Calculated properties

Ge3O8Si (Cmmm), +3% biaxial strain parallel to (001); PBEsol; lowest zone-center optical phonon frequency (negative if imaginary): 146.8 1/cm; relative permittivity εr (electronic contribution, averaged over directions): 4.219; long-wavelength index of refraction (isotropic average): 2.054
ClNPt2 (P-4m2); optB88-vdW; lowest zone-center optical phonon frequency (negative if imaginary): 99.72 1/cm
1T-LiTiSe2 (P-3m1); revTPSS; calculated energy band gap: 0.00 eV
SSeTe6Ti2W2 (Pm), +0.75% biaxial strain parallel to (001); optB88-vdW; density of states N(E) averaged over approximately EF ± 0.4 eV: 0.396 states/eV per atom; E(ε) − E(0): 1.175 meV atom⁻¹; half-trace of the in-plane stress tensor (compression negative): 0.992 GPa
Ge4InPdY2 (P4/mmm); PBE; average volume per atom: 20.3 Å3/atom
TiVO4, sheet; PBE; density of states N(E) averaged over approximately EF ± 0.2 eV: 0.559 states/eV per atom; spin polarization P close to the Fermi level: 99.95 %
CO6Si2 (C2), +1.2% [010] uniaxial strain; GW (G₀W₀@PBE); calculated smallest direct gap: 9.518 eV
TiNbGa2 (Pmmm), -1.5% biaxial strain in the (001) plane; SCAN; average volume per atom: 15.4 Å3/atom
Co2CuNi (R3m), (10-10) in-plane biaxial strain of +2.4%, no out-of-plane cell relaxation; PBEsol; net magnetic moment μ: 0.93 μB per atom
BInN2 (P3m1); PBEsol (remark: without LO-TO splitting); highest Γ-point phonon frequency: 1138 1/cm
Fe8ScTa3 (P3m1), ferromagnetic configuration; PBE (remark: doubtful); density of states N(E) averaged over approximately EF ± 0.4 eV: 1.160 states/eV per atom; highest spin moment of any atom: 1.587 μB
C2MoSi (P63mc); PBE; density of states N(E) averaged over approximately EF ± 0.2 eV: 0.353 states/eV per atom
tin monocarbide (P3m1); r2SCAN+rVV10; calculated smallest direct gap: 1.062 eV
Ni3PdSi4 (Amm2); PBE (remark: doubtful: it includes the strain energy of another functional's geometry); formation enthalpy: -0.43 eV per atom
In4GaP2As3 (Imm2); PBE; maximum first-shell In–neighbour separation r_max: 2.661 Å
Fe2MnNi6Pt3 (Pmm2), +1.2% biaxial strain parallel to (100); PBEsol; net magnetic moment μ: 1.19 μB per atom